Simulation summary

Task: estimate the DFT-PBEsol result for ordered Ta$_{1.5}$Nb$_{0.5}$Se$_5$ (Cm, #8).
Answer: density 6.151 g/cm³, mean distance to the nearest neighbour 2.457 Å, lattice constant a 10.18 Å, lattice constant b 9.907 Å, lattice constant c 8.045 Å and β of the conventional cell 108.4 °

Task: estimate the rev-vdW-DF2 result for ordered ReSe0.5Te1.5 (#44).
Answer: density 9.585 g/cm³, mean distance to the nearest neighbour 2.637 Å, lattice constant a 3.377 Å, lattice constant b 27.17 Å, lattice constant c 6.301 Å and mean distance from the Re site to its 6 nearest neighbours 2.675 Å

Q: What does DFT-PBE give for CO$_2$ (P4$_2$/mnm, #136) (at 4.5 GPa)?
A: The density is 2.789 g/cm³, the mean distance to the nearest neighbour is 1.464 Å and the mean distance from the C site to its 6 nearest neighbours is 1.691 Å.
Experiment gives CO2 (cubic, Pa-3) at ambient pressure a density of 1.56 g/cm³ (194 K).

Q: What does DFT-PBEsol give for Cs2AgSbCl6 double perovskite (Fm-3m) (+1% biaxial strain in the (110) plane)?
A: The density is 3.950 g/cm³, the mean distance to the nearest neighbour is 2.853 Å, the shortest distance from Cs to its first shell of neighbours is 3.697 Å, the longest distance from Cs to its first shell of neighbours is 3.773 Å and the strain normal to the (110) plane is -1.048 %.

Q: What does PBE+D3(BJ) give for AlBP2 (P-6m2)?
A: The density is 2.081 g/cm³, the mean distance to the nearest neighbour is 2.096 Å, the lattice constant a is 3.631 Å, the lattice constant c is 6.969 Å and the mean distance from the P site to its 3 nearest neighbours is 2.096 Å.

Task: estimate the DFT-PBEsol result for W$_4$MnFeB$_4$ (P4/m, #83).
Answer: density 14.25 g/cm³, mean distance to the nearest neighbour 2.126 Å, lattice constant a 5.726 Å, lattice constant c 3.161 Å and mean distance from the W site to its 6 nearest neighbours 2.322 Å

Q: What does DFT-PBEsol give for Ba$_3$HfSn$_2$O$_9$ (P4/mmm, #123)?
A: The density is 7.627 g/cm³, the mean distance to the nearest neighbour is 2.233 Å, the lattice constant a is 4.139 Å, the lattice constant c is 12.35 Å and the mean distance from the Ba site to its 12 nearest neighbours is 2.922 Å.

Task: estimate the DFT-PBEsol result for YAlO$_3$ (R3m, #160).
Answer: density 4.647 g/cm³, mean distance to the nearest neighbour 1.929 Å, lattice constant a 3.418 Å, lattice constant c 17.36 Å and mean distance from the Y site to its 6 nearest neighbours 2.245 Å
Experimentally, YAlO3 (orthorhombic perovskite, Pnma) has a density of 5.35 g/cm³.

Q: What does PBE+D3(BJ) give for Ga$_2$Te$_3$ (R$\bar{3}$m, #166)?
A: The density is 6.717 g/cm³, the mean distance to the nearest neighbour is 2.791 Å, the lattice constant a is 4.069 Å, the lattice constant c is 27.02 Å and the mean distance from the Ga site to its 6 nearest neighbours is 2.853 Å.
Experiment gives Ga2Te3 (zinc blende, F-43m) a density of 5.57 g/cm³.

Q: What does DFT-PBE give for Cd$_3$Al (P$\bar{6}$m2, #187)?
A: The density is 7.133 g/cm³, the mean distance to the nearest neighbour is 3.002 Å, the lattice constant a is 3.002 Å, the lattice constant c is 10.86 Å and the mean distance from the Cd site to its 12 nearest neighbours is 3.126 Å.

Task: estimate the DFT (LDA) result for NiSe$_2$ (Pa$\bar{3}$, #205).
Answer: density 7.460 g/cm³, mean distance to the nearest neighbour 2.391 Å, lattice constant a 5.778 Å and mean distance from the Ni site to its 6 nearest neighbours 2.391 Å
When it is measured, the density is 6.7948 g/cm³ (300 K) and a = 5.963 Å (penroseite, pyrite type).

Q: What does DFT-PBEsol give for Ag$_4$SrCS (P$\bar{6}$m2, #187)?
A: The density is 6.585 g/cm³, the mean distance to the nearest neighbour is 2.333 Å, the lattice constant a is 4.721 Å, the lattice constant c is 7.359 Å and the mean distance from the Ag site to its first shell of neighbours is 2.887 Å.

Task: estimate the DFT-PBE result for Ru$_2$Cu$_3$Al$_5$ (P4/mmm, #123).
Answer: density 6.499 g/cm³, mean distance to the nearest neighbour 2.568 Å, lattice constant a 3.071 Å, lattice constant c 14.29 Å and mean distance from the Ru site to its 14 nearest neighbours 2.774 Å

Task: estimate the DFT-PBEsol result for ZrSnS4 (Cmmm).
Answer: density 4.116 g/cm³, mean distance to the nearest neighbour 2.507 Å, lattice constant a 8.507 Å, lattice constant b 8.627 Å, lattice constant c 3.718 Å and mean distance from the Zr site to its 6 nearest neighbours 2.529 Å

Task: estimate the DFT-PBE result for Cu2OS (R-3m).
Answer: density 6.123 g/cm³, mean distance to the nearest neighbour 2.237 Å, lattice constant a 3.189 Å, lattice constant c 16.18 Å and mean distance from the Cu site to its 6 nearest neighbours 2.286 Å

Task: estimate the DFT-r2SCAN result for bcc Ta.
Answer: density 16.56 g/cm³, mean distance to the nearest neighbour 2.867 Å, lattice constant a 3.311 Å and mean distance from the Ta site to its 8 nearest neighbours 2.867 Å
As measured, Ta (Im-3m) has a density of 16.65 g/cm³ (bcc) and a = 3.3 Å (bcc, bulk).